{"compound": "monoclinic AlB₅P₅As", "space_group": "Pm", "system": "+2% uniaxial strain along [010], other dimensions held", "method": "GFN1-xTB (tight binding)", "total energy per atom referenced to zero strain [meV/atom]": 4.284, "axial stress under uniaxial loading (tensile positive) [GPa]": 4.946}